First-principles data

2D SnGeSe2 (SnS prototype), top Ge+Se, bottom Sn+Se, structural relaxation initialized in a polar state / DFT (PBEsol) (remark: not checked against measurements) / effective charge from the dipole moment per metal atom divided by its polar displacement 5.3 e